Computed values

Task: estimate the BLYP result for NaBiTi$_{2}$O$_{6}$ [P4mm] (remark: doubtful).
Answer: hole effective mass m$_{h}$* harmonically averaged over directions 1.604 m_0

Q: What does r2SCAN+rVV10 give for C$_{14}$H$_{12}$N$_{2}$O$_{4}$ [P$\bar{1}$] ((001) biaxial strain, ε = -1.6%) (remark: doubtful: the cell may not be fully relaxed)?
A: The hole effective mass m$_{h}$* harmonically averaged over directions is 3.650 m_0.

Task: estimate the r2SCAN+rVV10 result for C$_{26}$H$_{10}$N$_{4}$Se$_{4}$ [P$\bar{1}$].
Answer: hole effective mass m$_{h}$* harmonically averaged over directions 1.831 m_0

Task: estimate the HSE06+D3 result for C7H16F3NO3S [P-1] (at 2 GPa) (remark: doubtful).
Answer: hole effective mass m$_{h}$* harmonically averaged over directions 7.023 m_0

Q: What does DFT (LDA) give for Mg$_{2}$Pd$_{2}$TeSeO$_{12}$ [C2]?
A: The hole effective mass m$_{h}$* harmonically averaged over directions is 2.534 m_0.

Task: estimate the DFT-HSE06 result for Cs2InBr5 [P4/mmm] (remark: doubtful).
Answer: hole effective mass m$_{h}$* harmonically averaged over directions 1.323 m_0

Q: What does MS2 give for AuAlSe2 [R-3m]?
A: The hole effective mass m$_{h}$* harmonically averaged over directions is 0.530 m_0.

Task: estimate the rSCAN result for Ba4PbO5 [I4/m] (remark: doubtful).
Answer: hole effective mass m$_{h}$* harmonically averaged over directions 0.854 m_0